1. monoclinic YIn2GaN4 in Cm, (010) face, 3.6 Å film: r²SCAN ionization energy 4.28 eV
2. rock-salt SnSe in Fm-3m, (001) face, 9.0 Å film: r²SCAN surface energy 0.26 J/m²